Computed values

| compound | case | theory | remark | result |
|---|---|---|---|---|
| amorphous In-Ga-Zn-O (In:Ga:Zn = 1:1:4) | O atom (bonded to 1 In and 3 Zn; 3.12 Å from the defect) at an O vacancy with one H 3.4 Å away (charge -1; as H on metal; the missing O was bonded to 1 Ga and 2 Zn; the metals nearest to the vacant site are Zn at 1.6 Å, Zn at 1.7 Å, Zn at 2.1 Å, Zn at 2.2 Å and Zn at 3.3 Å) | HSE06 on r²SCAN geometries | such values missed their lab check; a learned potential made the glass; it may ionize in a larger cell; metals trap two of the electrons, and in HSE06 such forms are almost never as stable as charge +1; includes a lasting rearrangement of the glass | nuclear quadrupole coupling constant C_Q of ¹⁷O -2.79 MHz |
| a-In-Ga-O (cation ratio In:Ga = 1:2) | O atom (bonded to 3 Ga; 3.93 Å from the defect) at an O vacancy holding one H (charge -1; as H on metal; the missing O was bonded to 1 In and 3 Ga; nearest metals Ga at 1.4 Å, Ga at 2.0 Å, Ga at 2.3 Å, In at 3.1 Å and Ga at 3.3 Å) | LAK on r²SCAN geometries | such values missed their lab check; a learned potential made the glass; metals trap two of the electrons, and in HSE06 such forms are almost never as stable as charge +1 | nuclear quadrupole coupling constant C_Q of ¹⁷O 3.09 MHz |
| amorphous In-Ga-Zn-O (In:Ga:Zn = 2:1:3) | O atom (bonded to 2 In and 1 Ga; 2.94 Å from the defect) at an O vacancy (charge 0; the missing O was bonded to 2 In and 2 Zn; nearest metals In at 1.3 Å, Zn at 2.1 Å, In at 2.4 Å, Zn at 3.1 Å and Zn at 3.1 Å) | r2SCAN | such values missed their lab check; a learned potential made the glass | nuclear quadrupole coupling constant C_Q of ¹⁷O 4.60 MHz; η (EFG) 0.37 |
| amorphous Ga-Zn oxide (Ga:Zn = 1:1) | O atom (bonded to 1 Ga and 3 Zn at 1.85 to 2.12 Å), defect-free, quenched sample 8 | HSE06 on r²SCAN geometries | such values missed their lab check; a learned potential made the glass; the sign means little, as η is near 1 | nuclear quadrupole coupling constant C_Q of ¹⁷O 2.57 MHz |
| a-In-Zn-O (cation ratio In:Zn = 5:1) | O atom (bonded to 4 In; 3.34 Å from the defect) at interstitial H (charge -1; as H on metal; nearest metals In at 1.8 Å, In at 2.2 Å, In at 2.8 Å, In at 3.0 Å and In at 3.3 Å) | r2SCAN | such values missed their lab check; a learned potential made the glass; the structure isn't a minimum in HSE06; usually not the lowest form at this charge | nuclear quadrupole coupling constant C_Q of ¹⁷O 3.49 MHz; η (EFG) 0.61 |
| amorphous In-Ga-Zn-O (In:Ga:Zn = 4:1:1) | O atom (bonded to 3 In and 1 Ga; 3.80 Å from the defect) at interstitial H (charge +1; as a hydroxyl; nearest metals In at 2.7 Å, Zn at 2.7 Å, Zn at 2.8 Å, In at 2.8 Å and In at 2.9 Å) | r2SCAN | such values missed their lab check; a learned potential made the glass | nuclear quadrupole coupling constant C_Q of ¹⁷O -2.96 MHz; η (EFG) 0.25 |
| amorphous Ga-Zn oxide (Ga:Zn = 1:2) | O atom (bonded to 4 Zn at 1.95 to 2.01 Å), defect-free, quenched sample 5 | HSE06 on r²SCAN geometries | such values missed their lab check; a learned potential made the glass | nuclear quadrupole coupling constant C_Q of ¹⁷O 1.99 MHz |
| a-In-Ga-O (cation ratio In:Ga = 1:5) | O atom (bonded to 1 In and 2 Ga at 1.80 to 2.23 Å), defect-free, melt-quenched sample 4 | r2SCAN | such values missed their lab check; a learned potential made the glass | nuclear quadrupole coupling constant C_Q of ¹⁷O 5.08 MHz; η (EFG) 0.63 |